Formula	Symmetry	Functional	ρ_0 × λ (∥ c) [10⁻¹⁶ Ω m²]
gold silver antimonide AuAg2Sb	P3m1	DFT (r2SCAN)	12.26